r²SCAN on r²SCAN+rVV10 geometries run on bare monoclinic HfO2(-111), Cl atom (bonded to 2 Hf of the surface) of reacted GeCl4 (split into Cl3Ge (on Hf and O) and Cl (on Hf)), coverage 0.76 per nm² (remark: other products may be lower) finished: Bader charge of Cl (ground state) = -0.72 e, Bader charge of Cl (with the core hole, counting its charge) = 0.01 e, adsorbate's gain of Bader electrons with the core hole (which overstates the charge transfer) = 0.23